First-principles data

When monoclinic lanthanum oxysulfate (La₂O₂(SO₄)) (C2/c) is calculated with hybrid DFT (HSE06), the calculated band gap E_g is 6.80 eV. When it is measured, the band gap is 5.3 eV (monoclinic).